DFT results

compound, system, method, remark, transition level above valence band of amorphous InGaZnO4 (+1/0) [eV]
a Ga vacancy with added H near the interface of amorphous SiO2 on amorphous InGaZnO4 (model 2), 2.4 Å into the amorphous InGaZnO4 from interface 1, TASK, one site in one model; a metastable level in HSE06; the glass itself may hold the carrier; the defect moves or rebonds away from this site; includes a wider rearrangement of the stack; the same calculation in HSE06 missed its lab check, 0.47